{"formula": "CsCl-type CsBr", "sg": "Pm-3m", "xc": "DFT (PBEsol)", "bulk modulus [GPa]": 16, "measured": "bulk modulus = 15.6 GPa (adiabatic)"}